DFT results

L12 Pt<sub>3</sub>Al, Bi substituting for Al, 1 in 8; r2SCAN; electronic DOS in a window of about ±0.4 eV centered on the Fermi energy 0.531 states/eV per atom
BaCa<sub>3</sub>Ru<sub>4</sub>O<sub>12</sub> [#6]; MS-PBEl; electronic DOS in a window of about ±0.4 eV centered on the Fermi energy 0.339 states/eV per atom; DOS spin polarization near E<sub>F</sub> -67.22 %; largest local magnetic moment (spin contribution) 1.410 μ_B